Computed values

With r2SCAN+U, we obtain for LaMoO4 (Cmcm) a theoretical VBM–CBM gap of 1.51 eV.
With DFT-HSE06, we obtain for Ce4OS6 (P63mc) a theoretical VBM–CBM gap of 0.00 eV.
Calculations on TaNbCo2Sn2 (Pm) with DFT-HSE06 yield a theoretical VBM–CBM gap of 1.48 eV.
Calculations on AuCa2N (R3m) with DFT-HSE06 yield a theoretical VBM–CBM gap of 0.99 eV.
Calculations on CdC2O4·3H2O (P-1) with DFT-HSE06 yield a theoretical VBM–CBM gap of 5.39 eV.
With DFT-HSE06, we obtain for PtRhSbO6 (P-31c) a theoretical VBM–CBM gap of 2.26 eV.
Calculations on La5O12Re2 (C2/m) with DFT-HSE06 yield a theoretical VBM–CBM gap of 1.13 eV.
Calculations on K3Mg2VF9 (P-3m1) with DFT-HSE06 yield a theoretical VBM–CBM gap of 4.09 eV.